DFT results

| crystal | case | method | remark | typical nearest Co–Co distance [Å] | typical separation between each Co atom and its closest Ti atom [Å] | typical nearest Ti–Ti distance [Å] |
|---|---|---|---|---|---|---|
| a-Co₅₀Ti₅₀ | melt-quenched, begun with parallel moments | GGA-PBEsol | a learned potential made the glass | 2.43 | 2.34 | 2.76 |